Simulation summary

- SrCaTe4 (P4/nbm), -0.8% uniaxial strain along [110]: HSE06 unit cell dimension a 6.915 Å, lattice constant c 8.256 Å, mass per unit volume 5.368 g/cm³, mean nearest-neighbour distance 2.969 Å, smallest first-neighbour distance of calcium 3.308 Å, distance from Ca to its farthest first-shell neighbor 3.318 Å
- Cs2SnGeI6 (R3m), +2% uniaxial strain along [11-20]: PET-MAD-S 1.6 (machine-learned potential) (remark: doubtful: the cells may differ in a second way, such as a distortion that only some of them made, so their differences needn't come from the stated change) mean atomic volume 46.5 Å^3/atom